monoclinic Sc2CoNi2Si (space group #12) | r²SCAN | mass per unit volume 6.03 g/cm3 | decomposition energy (negative if stable) 35 meV/atom | cohesive energy (E_coh) 5.08 eV/atom | DOS at EF 0.62 per eV per atom
Sr5(AsO4)3F apatite, carriers: electrons | HSE06 with spin-orbit coupling where it matters, over all directions | electron band mass 0.46 m0
CrZr2VN4 (space group P63/mmc), (10-15) surface | r²SCAN | surface energy 1.53 J/m^2
orthorhombic RbErZnSe3 (space group #63), (041) surface plane | r2SCAN+rVV10 (remark: perhaps lowered by a distortion) | surface energy 0.51 J/m^2
tetragonal SrLa2Co2ThO8 (space group #125) | HSE | theoretical bandgap energy 3.06 eV
orthorhombic CsScO2 (space group #61) | r²SCAN | magnetic moment 0.00 μ_B/atom
trigonal BiTa3O9 (space group #164) | r²SCAN | magnetic moment 0.00 μ_B/atom
cubic Sc6Nb2C7 (space group #225) | r2SCANh (remark: the magnetic order is undecided) | magnetic moment 0.06 μ_B/atom
Hf2Sb (space group I4/mmm) | GGA-PBEsol | mean atomic volume 21.4 Å3/atom
Cs3TaO4 (space group P213) | r2SCAN+rVV10 | Wulff-shape surface energy Σγ_hkl A_hkl/ΣA_hkl 0.33 J/m^2 | Wulff shape flatness 1 | elongation of the Wulff shape 1 | formation energy at a particle size of 5 nm -2.401 eV/atom
cubic nickel diphosphide (space group #205), point defect H_i | r²SCAN (remark: in a cell of 12 atoms) | partial atomic volume of a single added H atom 6.9 Å3
orthorhombic Zr2RhB6 (space group #55) | r²SCAN | formation energy per atom -0.77 eV/atom